At the r2SCAN+U level, rhombohedral lanthanum chromite shows a total magnetic moment per atom of 0.00 μ_B/atom.
At the r2SCAN level, Lu2Ni21B6 (space group Fm-3m, cubic) shows a total magnetic moment per atom of 0.04 μ_B/atom.